Computed values

Crystal & Symmetry & Theory & Nearest neighbours (Sn–Te) [Å] \\
\hline
Sn$_{2}$Te$_{3}$ & R-3m, #166 & r2SCAN+rVV10 & 2.96 \\